Calculated properties

wurtzite CoO(0001) with 5.7 bridging OH per nm² (a model of native cobalt oxide), reaction O-H* + Hf(NMe2)4 → O-Hf(NMe2)3* + HNMe2 (Hf(NMe2)4 = tetrakis(dimethylamido)hafnium) at a full inhibitor layer of butylphosphonic acid (bound by BuPO3H2 → PC4H10O3* + H*; 2.8 per nm²), surface cell area 1.40 nm² / optB88-vdW//r2SCAN+rVV10 (remark: not checked against measurements; a product has no bond to the surface, and might desorb; a surface atom is drawn up, over an unknown barrier; other bonds change too; this method nearly closes the oxide's gap) / final-state energy with products adsorbed, relative to reactants at infinite separation: -2.49 eV / ΔE, separated reactants → separated products: -1.77 eV
bare molybdenum(110), reaction CoCp2 → Co(C5H5)* + C5H5* (CoCp2 = bis(cyclopentadienyl)cobalt), surface cell area 1.12 nm² / rev-vdW-DF2//r2SCAN+rVV10 (remark: not checked against measurements) / final-state energy with products adsorbed, relative to reactants at infinite separation: -4.90 eV
tungsten (110) surface with an ordered (2×1) oxygen adlayer in three-fold hollows at half-monolayer coverage, reaction HfCl4 → HfCl3* + Cl* at a full inhibitor layer of aniline (bound by aniline → C6H6N* + ½ H2; 3.5 per nm²), less one molecule per cell,, surface cell area 1.70 nm² / r2SCAN+rVV10 (remark: not checked against measurements) / final-state energy with products adsorbed, relative to reactants at infinite separation: -1.44 eV
Si0.5Ge0.5(100) surface with each dimer's Si bearing OH and its Ge bearing H, on alternate sides of the dimer row, reaction MoO2Cl2 → MoO2Cl* + Cl* (opening one of the surface's Si-Ge bonds), surface cell area 1.22 nm² / optB88-vdW//r2SCAN+rVV10 (remark: not checked against measurements; a structure isn't fully relaxed; its electronic state is in doubt; one random arrangement of the alloy; other bonds change too) / final-state energy with products adsorbed, relative to reactants at infinite separation: -0.90 eV
OH-terminated amorphous SiO2 (4.1 OH nm⁻²), reaction [C4H12NSi]* + Mo(MeCp)(CO)2(NO) → [C4H12NSi]Mo(MeCp)(CO)(NO)* + CO (Mo(MeCp)(CO)2(NO) = dicarbonyl(methylcyclopentadienyl)(nitrosyl)molybdenum) at a full inhibitor layer of bis(dimethylamino)dimethylsilane (bound by SiMe2(NMe2)2 + H* → SiC4H12N* + C2H7N; 2.1 per nm²), surface cell area 1.45 nm² / rev-vdW-DF2//r2SCAN+rVV10 (remark: not checked against measurements; one patch of a glass that a learned potential made; the slab has a lower form) / final-state energy with products adsorbed, relative to reactants at infinite separation: 0.68 eV / ΔE, separated reactants → separated products: 0.85 eV
amorphous Al2O3 slab terminated by 7.2 F per nm², reaction Mo(PhEt)2 → Mo(PhEt)* + PhEt (Mo(PhEt)2 = bis(ethylbenzene)molybdenum), surface cell area 2.22 nm² / optB88-vdW//r2SCAN+rVV10 (remark: not checked against measurements; a structure isn't fully relaxed; one patch of a glass that a learned potential made; the slab has a lower form) / final-state energy with products adsorbed, relative to reactants at infinite separation: 0.59 eV / ΔE, separated reactants → separated products: 1.34 eV / energy of desorption of the volatile product: 0.75 eV
amorphous MoO3 slab with a surface OH density of 4.1 per nm², modeling the native oxide on molybdenum, reaction [C2H5O]* + Ru(tmm)(CO)3 → [C2H5O]Ru(tmm)(CO)2* + CO (Ru(tmm)(CO)3 = tricarbonyl(trimethylenemethane)ruthenium) at a full inhibitor layer of ethanol (bound by EtOH + OH* → C2H5O* + H2O; 3.4 per nm²), surface cell area 1.46 nm² / rev-vdW-DF2//r2SCAN+rVV10 (remark: not checked against measurements; a structure isn't fully relaxed; one patch of a glass that a learned potential made) / final-state energy with products adsorbed, relative to reactants at infinite separation: 1.23 eV
bare copper(111), reaction HfCp(NMe2)3 → Hf(C5H5)(NMe2)2* + NMe2* (HfCp(NMe2)3 = (cyclopentadienyl)tris(dimethylamido)hafnium) at a full inhibitor layer of thiophene (bound by thiophene → C4H3S* + ½ H2; 4.7 per nm²), less one molecule per cell,, surface cell area 1.48 nm² / r2SCAN+rVV10 (remark: not checked against measurements; a surface atom is drawn up, over an unknown barrier; the inhibitors move aside, over an unknown barrier) / final-state energy with products adsorbed, relative to reactants at infinite separation: 1.06 eV